{"compound": "defect complex V_O + 2 H near the heterointerface of an amorphous ZrO2 film on amorphous SiO2", "system": "depth in a-ZrO2 = 1.2 Å, relative to interface 1", "method": "r²SCAN", "remark": "one site in one model; a metastable level in HSE06; the same calculation in HSE06 missed its lab check", "transition level above valence band of amorphous ZrO2 (+2/+1) [eV]": 3.57, "transition level above valence band of amorphous ZrO2 (+1/0) [eV]": 1.88}
{"compound": "near-interface O vacancy with 2 N substituted for 2 O beside it, for amorphous ZrO2 on amorphous Al2O3", "system": "depth in a-Al2O3 = 0.1 Å, relative to interface 1", "method": "TASK", "remark": "one site in one model; involves a charge at which two N have bonded as N2 or its anion; a nearby site is lower; a lower state of another sort isn't counted; includes a wider rearrangement of the stack; the same calculation in HSE06 missed its lab check", "transition level above valence band of amorphous ZrO2 (+5/+3) [eV]": 1.69, "transition level above valence band of amorphous ZrO2 (+4/+3) [eV]": 1.59, "transition level above valence band of amorphous ZrO2 (+3/+2) [eV]": 1.71}